| Formula | Symmetry | Case | Functional | Remark | Result |
|---|---|---|---|---|---|
| the reaction AlH(CH3)2* → AlH(CH3)* + CH3* on Al/Ir-terminated IrAl(110) precovered with 7.8 CH3 per nm² | - | 1.02 nm² cell | RPBE//rev-vdW-DF2 | the saddle has no imaginary mode on a rigid slab; the surface itself rearranges; the layer rearranges into a higher form than its reference, and a lower one may exist; the clean surface was searched harder than the layer; it binds differently on the clean surface | energy of the transition state less that on the clean surface, both relative to the gas 4.41 eV |
| zinc-blende InP | F-43m | P on In's site next to Sn on In's site, in its lowest form at each charge | DD-r2SCAN | the pair may not be bound | relaxation volume (charge +2, Fermi level at the valence band top) -7.1 Å³; relaxation volume (charge +2, Fermi level at the conduction band bottom) 21.0 Å³; slope of the formation energy with tensile biaxial strain in the (001) plane (charge +2, Fermi level at the valence band top, minimum over orientations) 13 meV/%; slope of the formation energy with tensile biaxial strain in the (001) plane (charge +2, Fermi level at the valence band top, maximum over orientations) 36 meV/%; slope of the formation energy with tensile strain under uniaxial stress along [110] (charge +2, Fermi level at the valence band top, minimum over orientations) -32 meV/%; slope of the formation energy with tensile strain under uniaxial stress along [110] (charge +2, Fermi level at the valence band top, maximum over orientations) 47 meV/% |
| clean (0001) surface of cobalt | - | C atom (bonded to H, 2 C and Hf; one of 10 alike) of intact adsorbed HfCp2Cl2, coverage = 1.19/nm2 | r2SCAN on r2SCAN+rVV10 geometries | - | Bader charge of C (ground state) -0.16 e; range of the initial-state C 1s shifts over the like atoms (highest less lowest) 0.37 eV |
| h-BN | P63/mmc | N on B's site, net spin 0 μB at charge 0 and 1 μB at charge -1 | DD-r2SCAN | a lower electronic state was found; the same atoms are lower as another defect; one vibration describes it poorly; such values missed their lab check | Huang Rhys factor (charge 0, from the geometry of charge -1) 36; effective phonon energy (charge 0, along the 0/-1 configuration coordinate) 69 meV; effective phonon energy (charge -1, along the 0/-1 configuration coordinate) 36 meV; emission width at 0 K (hole capture at charge -1) 0.60 eV |
| monoclinic hafnium oxide | #14 | niobium–carbon defect pair (Nb_Hf–C_O), charge +2, spin 1/2, on the O site with 3 Hf at a mean 2.08 Å, about C1 symmetry, nucleus: Nb with 6 O at 1.99 to 2.19 Å and 1 C at 2.02 Å, part of the defect, 2.02 Å from the atom with the most spin | r2SCAN on HSE06 geometries | transition-metal guests' couplings missed their lab check; the orbital term is left out, and may be large; in a test radical the isotropic part was over 25% off the all-electron value | axial ⁹³Nb hyperfine coupling b (A∥ = a + 2b) -12.2 MHz |
| Al | Fm-3m | randomly placed Sn atoms on Al sites, 5.8 per 100 lattice sites | r2SCAN on PBEsol geometries | - | rough share of the projected density of states at the Fermi level (on Al) 82 %; rough share of the projected density of states at the Fermi level (on Sn) 18 % |
| Si dangling bond (backed by three O) with added SH near the interface of nitrided SiO2 on Si(001) | - | in the amorphous SiO2, 5.9 Å away from interface 1 | hybrid DFT (HSE06) | one site in one model; shallow levels aren't counted; a lower structure may be missing | stable charge across the gap of Si 0.00 e |
| amorphous multicomponent oxide with In, Ga and Zn cations in a mole ratio of 2:1:3 | - | O atom (of a hydroxyl; neighbours Zn at 2.05 Å (which has 4 O), In at 2.20 Å (6 O), In at 2.50 Å (6 O); H at 0.970 Å; 0.97 Å from the defect) at interstitial H (charge +1; as a hydroxyl; nearest metals Zn at 2.4 Å, In at 2.5 Å, Zn at 2.7 Å, In at 2.7 Å and Ga at 3.0 Å) | DFT (r2SCAN) | not checked against measurements; a learned potential made the glass; includes a lasting rearrangement of the glass; without the cell's charged background, about 0.2 eV higher per unit of positive charge; with the core hole its sign may differ | initial-state O 1s binding-energy shift (relative to its element's mean in the defect-free film) 0.77 eV; initial-state O 1s binding-energy shift (relative to the same atom without the defect) 1.08 eV |
| bixbyite indium oxide | #206 | hydrogen–nitrogen defect pair (H_i–N_O), M_tot = 1 μ_B at q = +1, M_tot = 0 μ_B at q = 0, metastable state at q = +1 | r2SCAN + one-dimensional multiphonon theory with HSE06 coupling | one charge is never the lowest (negative U); other routes probably dominate; depends on where the coupling is taken; such values missed their lab check badly, and real capture can be far faster | direct multiphonon capture cross-section at 300 K (electron capture at charge +1) 7.5e-17 cm² |
| the aqueous cleavage of the Si-N bond of Si(NH2)2F-NHSiH3 (a cluster model of silicon nitride) by OH⁻ | - | 6 further explicit waters, etchant at 1 mol/L, associative path | LC-ωPBE-D3(BJ)/SMD//B3LYP-D4 | this method missed its lab check; the change with temperature is unreliable; ωB97M-V's Si-N barriers are far below those from measured etch rates | log10 of the Eyring rate per bond in s⁻¹ (80 °C, 1 mol/L of etchant) 3.7 |
| gaseous Hf(OMe)4(OMe2) | - | name: (dimethyl ether)tetramethoxohafnium | binary-encounter-Bethe (BEB) theory on G0W0 levels//ωB97X-D3(BJ) | not checked against measurements | total electron-impact ionization cross section at 10 eV 0.119 Å²; total electron-impact ionization cross section at 12 eV 1.50 Å²; total electron-impact ionization cross section at 15 eV 4.20 Å²; total electron-impact ionization cross section at 20 eV 11.1 Å²; total electron-impact ionization cross section at 30 eV 21.4 Å²; total electron-impact ionization cross section at 50 eV 30.3 Å² |
| Au on Si's site near the interface of pseudomorphic Si0.75Ge0.25 on Si(001) | - | 2.0 Å into Si from interface 1, 4-fold Si-coordinated site | TASK | one site in one model; shallow levels aren't counted | stable charge with the Fermi level at the VBM of Si0.75Ge0.25 0.00 e; stable charge with the Fermi level at the CBM of Si0.75Ge0.25 -2 e |